First-principles data

According to PBE0-D3(BJ)//ωB97X-D3(BJ), gaseous SiMe2(SMe) (name: (methanethiolato)dimethylsilicon) (remark: not checked against measurements) has a vertical ionization energy of 7.12 eV, an adiabatic ionization energy of 6.07 eV, a vertical electron affinity of 0.50 eV, an adiabatic electron affinity of 1.16 eV and an anion vertical detachment energy of 1.86 eV.

According to PBE0-D3(BJ)//ωB97X-D3(BJ), gaseous In(NMe2)2 (name: bis(dimethylamido)indium) (remark: not checked against measurements) has a vertical ionization energy of 6.83 eV, a vertical electron affinity of 1.44 eV, an adiabatic electron affinity of 1.92 eV and an anion vertical detachment energy of 2.04 eV.

At the PBE0-D3(BJ)//ωB97X-D3(BJ) level, gaseous Zr(OiPr)4 (name: tetraisopropoxozirconium) (remark: not checked against measurements) shows a vertical ionization energy of 8.69 eV and an adiabatic ionization energy of 8.41 eV.

According to CCSD(T)//ωB97X-D3(BJ), gaseous Al(O)Me (name: methyloxoaluminium) (remark: not checked against measurements) has a vertical ionization energy of 9.64 eV, an adiabatic ionization energy of 9.36 eV, a vertical electron affinity of 0.34 eV, an adiabatic electron affinity of 0.85 eV and an anion vertical detachment energy of 1.41 eV.

At the ωB97M-V//ωB97X-D3(BJ) level, gaseous SnH(NMe2)2 (name: bis(dimethylamido)hydridotin) (remark: not checked against measurements; spin-contaminated) shows a vertical ionization energy of 6.97 eV.

According to ωB97M-V//ωB97X-D3(BJ), gaseous Fe(OH)(Me-amd) (name: (N,N'-dimethylacetamidinato)(hydroxo)iron) (remark: not checked against measurements) has a vertical ionization energy of 7.39 eV, an adiabatic ionization energy of 7.24 eV, an adiabatic electron affinity (the anion is rearranged) of 0.23 eV and an anion vertical detachment energy (the anion is rearranged) of 1.00 eV.

According to PBE0-D3(BJ)//ωB97X-D3(BJ), gaseous CaH2 (name: calcium dihydride) (remark: not checked against measurements) has a vertical ionization energy of 7.77 eV, an adiabatic ionization energy (the cation is rearranged) of 5.89 eV, a vertical electron affinity of 0.31 eV, an adiabatic electron affinity of 0.73 eV and an anion vertical detachment energy of 0.83 eV.

At the ωB97M-V//ωB97X-D3(BJ) level, gaseous AsOCl2 (name: dichlorooxoarsenic) (remark: not checked against measurements; spin-contaminated) shows a vertical ionization energy of 10.67 eV.

According to r2SCAN-D4//ωB97X-D3(BJ), gaseous BOF2 (name: difluorooxoboron) (remark: not checked against measurements) has a vertical ionization energy of 13.64 eV, an adiabatic ionization energy of 13.13 eV, a vertical electron affinity of 2.94 eV, an adiabatic electron affinity of 3.50 eV and an anion vertical detachment energy of 4.08 eV.

At the ωB97M-V//ωB97X-D3(BJ) level, gaseous Sc(SH) (name: (sulfanyl)scandium) (remark: not checked against measurements; a ground state's spin is unsure; spin-contaminated) shows a vertical ionization energy of 6.32 eV, an adiabatic ionization energy of 6.33 eV, a vertical electron affinity of 0.90 eV and an adiabatic electron affinity of 1.01 eV.

According to PBE0-D3(BJ)//ωB97X-D3(BJ), gaseous Ru(allyl)(cod) (name: (allyl)(1,5-cyclooctadiene)ruthenium) (remark: not checked against measurements) has a vertical ionization energy of 6.71 eV, an adiabatic ionization energy of 6.20 eV, a vertical electron affinity of 0.81 eV, an adiabatic electron affinity of 1.15 eV and an anion vertical detachment energy of 1.77 eV.

According to B2GP-PLYP-D3(BJ)//ωB97X-D3(BJ), gaseous CF3OH (name: trifluoromethanol) has a vertical ionization energy of 13.87 eV and an adiabatic ionization energy of 12.89 eV.

According to ωB97M-V//ωB97X-D3(BJ), gaseous HF (name: hydrogen fluoride) has a vertical ionization energy of 16.10 eV.

At the r2SCAN-D4//ωB97X-D3(BJ) level, gaseous BBr3(py) (name: tribromo(pyridine)boron) (remark: not checked against measurements) shows a vertical ionization energy of 8.62 eV, an adiabatic ionization energy of 8.51 eV, a vertical electron affinity of 1.16 eV, an adiabatic electron affinity of 1.62 eV and an anion vertical detachment energy of 1.80 eV.

At the r2SCAN-D4//ωB97X-D3(BJ) level, gaseous Si(CH2SiMe3)Cl3 (name: trichloro(trimethylsilylmethyl)silane) (remark: not checked against measurements) shows a vertical ionization energy of 9.78 eV, an adiabatic ionization energy of 9.19 eV and an anion vertical detachment energy of 2.62 eV.

According to r2SCAN-D4//ωB97X-D3(BJ), gaseous NH2Br (name: bromoamine) (remark: this method's mean absolute error is over its lab check's limit) has a vertical ionization energy of 9.80 eV.

At the ωB97M-V//ωB97X-D3(BJ) level, gaseous Si(NCO)3 (name: tris(isocyanato)silicon) (remark: not checked against measurements) shows a vertical ionization energy of 8.55 eV, an adiabatic ionization energy of 7.09 eV, a vertical electron affinity of 1.91 eV, an adiabatic electron affinity of 2.94 eV and an anion vertical detachment energy of 3.83 eV.

At the PBE0-D3(BJ)//ωB97X-D3(BJ) level, gaseous SnCl(NH2)2 (name: diamidochlorotin) (remark: not checked against measurements) shows a vertical ionization energy of 8.10 eV, an adiabatic ionization energy of 7.33 eV, a vertical electron affinity of 1.80 eV, an adiabatic electron affinity of 2.63 eV and an anion vertical detachment energy of 3.37 eV.

According to B2GP-PLYP-D3(BJ)//ωB97X-D3(BJ), gaseous WO2(NMe2)2 (name: bis(dimethylamido)dioxotungsten) (remark: not checked against measurements; spin-contaminated) has a vertical ionization energy of 8.37 eV.

According to ωB97M-V//ωB97X-D3(BJ), gaseous AsS (name: arsenic monosulfide) (remark: not checked against measurements) has a vertical ionization energy of 7.94 eV, an adiabatic ionization energy of 7.85 eV, a vertical electron affinity of 1.44 eV, an adiabatic electron affinity of 1.61 eV and an anion vertical detachment energy of 1.74 eV.

At the CCSD(T)//ωB97X-D3(BJ) level, gaseous AsOF2 (name: difluorooxoarsenic) (remark: not checked against measurements) shows a vertical ionization energy of 12.05 eV, an adiabatic ionization energy of 10.70 eV, a vertical electron affinity of 3.83 eV, an adiabatic electron affinity of 4.13 eV and an anion vertical detachment energy of 4.46 eV.

According to ωB97M-V//ωB97X-D3(BJ), gaseous SnH3Cl (name: chlorotrihydridotin) (remark: not checked against measurements) has a vertical ionization energy of 11.09 eV, an adiabatic ionization energy of 10.66 eV, an adiabatic electron affinity of 0.55 eV and an anion vertical detachment energy of 2.20 eV.

According to B2GP-PLYP-D3(BJ)//ωB97X-D3(BJ), gaseous SnMe3(CH2SiMe3) (name: trimethyl(trimethylsilylmethyl)tin) (remark: not checked against measurements) has a vertical ionization energy of 9.02 eV and an adiabatic ionization energy of 8.24 eV.

According to ωB97M-V//ωB97X-D3(BJ), gaseous MoS2 (name: molybdenum disulfide) (remark: not checked against measurements; spin-contaminated) has a vertical ionization energy of 8.24 eV.